DFT results

tetragonal Ga$_2$AlP$_2$As (space group I$\bar{4}$m2, tetragonal), at a pressure of 1 GPa | DFT (PBEsol) (remark: without LO-TO splitting) | top optical phonon: 435 cm-1